Simulation summary

DD-RSH-CAM gives Si3CO4 (Cmcm) a calculated energy band gap of 9.3 eV.